ScAlCO in R-3m was studied in r2SCAN, where its bulk modulus equals 185 GPa. Within r2SCAN+U, VAs2O6 in P1 is found to have a bulk modulus of 175 GPa. FeInTh₂PO₅ in P4/nmm was studied in r2SCAN, where its bulk modulus equals 133 GPa. MnCoGe in P4/nmm was studied in r2SCAN, where its bulk modulus equals 119 GPa.